Compound	Space group	Functional	States at Fermi level with spin-orbit coupling [per eV per atom]
HfTiNi₂Cu₂Ga₂	P-4m2, No. 115	DFT-r2SCAN	0.39
Cu₃SnSe₂S₂	C2, No. 5	DFT-r2SCAN	0.49